a-InGaZnO4 (cooling rate 270 K/ps), In atom (bonded to 5 O; 3.48 Å from the defect) at interstitial H (charge -1; as H on metal; nearest metals Ga at 1.8 Å, Zn at 1.8 Å, Zn at 2.0 Å, Ga at 2.7 Å and In at 3.5 Å) by HSE06 on r²SCAN geometries (remark: such values missed their lab check, which had only other elements; a learned potential made the glass; usually not the lowest form at this charge) -> quadrupole coupling constant C_Q of ¹¹⁵In -200 MHz